When nickeline (NiAs) [P63/mmc] (double counting: fixed, kelvin: 600) is calculated with PBEsol+DMFT at 600 K with a fixed double counting, paramagnetic, the charge gap of the paramagnetic DMFT solution is 0.0 eV, the mass renormalisation factor within DMFT is 1.2, the γ_DMFT per f.u. is 2.7 mJ/(mol K²), the maximum single-axis long-lived local moment of the paramagnetic phase from DMFT is 0.0 μB and the max. local √⟨m_z²⟩ (DMFT) is 1.02 μB. In experiments on NiAs (niccolite, P63/mmc), the band gap is 0 eV (metallic, no gap).